Simulation summary

[GGA-PBEsol] cubic double perovskite strontium aluminum niobate, +1% biaxial (110) strain at constant perpendicular cell length: calculated energy band gap = 3.0 eV
[PET-OMat-S (machine-learned potential)] Ca₂CuGa [Fm3̄m]: heat of formation = -0.2 eV atom⁻¹
[SevenNet-l3i5 (machine-learned potential)] NbSiC₂ [P6₃mc]: heat of formation = 0.1 eV atom⁻¹
[WC] Sr3Se2Te [P-3m1], on the lattice of Ba3Se2Te: calculated energy band gap = 1.8 eV
[HSE06] Ru₂AuAl₃ [Cmmm]: calculated energy band gap = 0.0 eV
[HSE06] BeO (beryllium oxide) [P4₂/mnm], ε_[100] = +3%, uniaxial: calculated lowest direct bandgap = 9.032 eV [measured: unstrained BeO (P63mc): band gap 10.6 eV]
[GGA-PBEsol] Ga2AlP3 [I-4m2], at 1.5 GPa: calculated energy band gap = 1.4 eV
[DD-PBE0] orthorhombic SiS2 [Ibam]: calculated lowest direct bandgap = 4.905 eV